compound  symmetry  system  functional  result
ordered In0.2Ga0.8P0.2As0.8  R3m, No. 160  (0001)-plane biaxial strain: +1.5%, cell clamped out of plane  PBEsol  energy relative to the unstrained structure 5.162 meV per atom; mean in-plane stress σ_∥ (positive = tensile) 2.296 GPa
Ag2CdGeTe4  I-42m, No. 121  -  rev-vdW-DF2  average volume per atom 32.3 A^3/atom